Simulation summary

With DFT-PBEsol, we obtain for a thin film exposing the (110) face of Cs₂NaScH₆ (about 9 Å thick, with iodine in place of the outermost hydrogen) a work function of 3.11 eV. With DFT (r2SCAN), we obtain for a (010) slab of La₃NiSi₃ in Imm2 (thickness t = 8.7 Å) a work function of 3.21 eV. Calculations on a (001) slab of Au₅Zn₂Al₂ in C2/m (thickness t = 20.7 Å) with DFT-PBEsol yield a work function of 4.55 eV. Calculations on a (110) slab of Ru₂RhAl₃ in P4/mmm (thickness t = 6.3 Å) with HISS+SOC yield a work function of 4.88 eV.